Calculated properties

triclinic BaPt6Si4 (P1, #1) by r²SCAN -> nearest neighbours (Pt–Si) 2.28 Å, nearest neighbours (Ba–Pt) 3.16 Å
triclinic In2SSe3Zn (P1, #1) by r²SCAN+rVV10 -> nearest neighbours (Zn–S) 2.34 Å, nearest neighbours (Zn–Se) 2.46 Å, nearest neighbours (In–S) 2.49 Å
AgCu2NiCl6 (P-1) by r²SCAN+U -> nearest neighbours (Cu–Cl) 2.21 Å, nearest neighbours (Ni–Cl) 2.40 Å, nearest neighbours (Ag–Cl) 2.67 Å
monoclinic BrCs4H2I (P2/m, #10) by r²SCAN+rVV10 -> nearest neighbours (Cs–H) 3.20 Å, nearest neighbours (Cs–Br) 3.61 Å, nearest neighbours (Cs–I) 3.71 Å
rhombohedral Ac6O12U (R-3, #148) by r²SCAN -> nearest neighbours (U–O) 2.11 Å, nearest neighbours (Ac–O) 2.45 Å
rhombohedral C21H30AgF6Sb (R3, #146) by r²SCAN+rVV10 -> nearest neighbours (C–H) 1.08 Å, nearest neighbours (Sb–F) 1.89 Å, nearest neighbours (Ag–C) 2.34 Å
tetragonal Pd2SrZn2 (I4/mmm, #139) by r²SCAN -> nearest neighbours (Pd–Zn) 2.55 Å, nearest neighbours (Sr–Zn) 3.26 Å
rhombohedral S3SnSr (R-3, #148) by r²SCAN+rVV10 -> nearest neighbours (Sn–S) 2.56 Å, nearest neighbours (Sr–S) 2.89 Å
monoclinic MnNpSe3Tl (P21/m, #11) by r²SCAN+rVV10 -> nearest neighbours (Mn–Se) 2.49 Å, nearest neighbours (Np–Se) 2.90 Å, nearest neighbours (Tl–Se) 3.25 Å
rhombohedral Na2O8Sn3Sr (R3m, #160) by r²SCAN -> nearest neighbours (Sn–O) 2.06 Å, nearest neighbours (Na–O) 2.25 Å, nearest neighbours (Sr–O) 2.32 Å
CrOF (Cmcm) by r²SCAN+U+rVV10 -> nearest neighbours (Cr–F) 1.93 Å, nearest neighbours (Cr–O) 1.98 Å
monoclinic C6H6F4N2O3 (P21, #4) by r²SCAN+rVV10 -> nearest neighbours (H–O) 0.98 Å, nearest neighbours (H–N) 1.02 Å, nearest neighbours (C–H) 1.08 Å, nearest neighbours (C–O) 1.24 Å, nearest neighbours (C–F) 1.34 Å
Cs5As2At (I4/mcm) by r²SCAN+rVV10 -> nearest neighbours (As–As) 2.57 Å, nearest neighbours (Cs–As) 3.54 Å, nearest neighbours (Cs–At) 3.99 Å
cubic CrH6LiNa2 (Fm-3m, #225) by r²SCAN -> nearest neighbours (Cr–H) 1.72 Å, nearest neighbours (Li–H) 1.94 Å, nearest neighbours (Na–H) 2.59 Å
monoclinic K3Mg2NaSn2 (Pm, #6) by r²SCAN -> nearest neighbours (Mg–Sn) 2.78 Å, nearest neighbours (Na–Sn) 3.40 Å, nearest neighbours (K–Sn) 3.64 Å
orthorhombic Na2S5U2 (Cmce, #64) by r²SCAN -> nearest neighbours (U–S) 2.70 Å, nearest neighbours (Na–S) 2.84 Å
orthorhombic AlGeW (Fdd2, #43) by r²SCAN -> nearest neighbours (Al–Ge) 2.59 Å, nearest neighbours (W–Al) 2.62 Å
monoclinic BiBr6CuK (C2, #5) by r²SCAN+rVV10 -> nearest neighbours (Cu–Br) 2.45 Å, nearest neighbours (Bi–Br) 2.77 Å, nearest neighbours (K–Br) 3.23 Å
rhombohedral I4MnNi (R-3m, #166) by r²SCAN+U+rVV10 -> nearest neighbours (Ni–I) 2.79 Å, nearest neighbours (Mn–I) 2.89 Å
tetragonal BaBr6KPu (P42nm, #102) by r²SCAN+U -> nearest neighbours (Pu–Br) 2.89 Å, nearest neighbours (Ba–Br) 3.20 Å, nearest neighbours (K–Br) 3.23 Å
hexagonal BSb2Zr6 (P-62m, #189) by r²SCAN -> nearest neighbours (Zr–B) 2.56 Å, nearest neighbours (Zr–Sb) 2.98 Å
tetragonal CrO4Tb (I41/a, #88) by r²SCAN+U -> nearest neighbours (Cr–O) 1.71 Å, nearest neighbours (Tb–O) 2.34 Å
tetragonal CaK2MgSb2 (P-4m2, #115) by r²SCAN+rVV10 -> nearest neighbours (Ca–Sb) 3.04 Å, nearest neighbours (Mg–Sb) 3.04 Å, nearest neighbours (K–Sb) 3.58 Å
orthorhombic Al2B2CrMo (Amm2, #38) by r²SCAN -> nearest neighbours (B–B) 1.76 Å, nearest neighbours (Al–B) 2.16 Å, nearest neighbours (Cr–B) 2.23 Å, nearest neighbours (Mo–B) 2.31 Å
rhombohedral BaGe6Pd12 (R-3m, #166) by r²SCAN -> nearest neighbours (Pd–Ge) 2.46 Å, nearest neighbours (Ba–Pd) 3.56 Å
monoclinic P2SnTe3Y6 (C2/m, #12) by r²SCAN+rVV10 -> nearest neighbours (Y–P) 2.79 Å, nearest neighbours (Y–Sn) 2.97 Å, nearest neighbours (Y–Te) 3.05 Å
trigonal BO5PSr (P3121, #152) by r²SCAN -> nearest neighbours (B–O) 1.43 Å, nearest neighbours (P–O) 1.50 Å, nearest neighbours (Sr–O) 2.48 Å
monoclinic BiBr6Ir (C2, #5) by r²SCAN+rVV10 -> nearest neighbours (Ir–Br) 2.50 Å, nearest neighbours (Bi–Br) 2.85 Å
C11H17ClO3Pd (P-1) by r²SCAN+rVV10 -> nearest neighbours (H–C) 1.08 Å, nearest neighbours (C–O) 1.22 Å, nearest neighbours (C–C) 1.41 Å, nearest neighbours (Pd–C) 2.08 Å, nearest neighbours (Pd–Cl) 2.39 Å
trigonal MoO6Rh2 (P-31m, #162) by r²SCAN -> nearest neighbours (Mo–O) 1.94 Å, nearest neighbours (Rh–O) 2.01 Å
orthorhombic Au2Sn3Sr3 (Cmcm, #63) by r²SCAN -> nearest neighbours (Au–Sn) 2.80 Å, nearest neighbours (Sr–Sn) 3.37 Å, nearest neighbours (Sr–Au) 3.38 Å
hexagonal MnSe8Ta4 (P63/mmc, #194) by r²SCAN -> nearest neighbours (Ta–Se) 2.56 Å, nearest neighbours (Mn–Se) 2.64 Å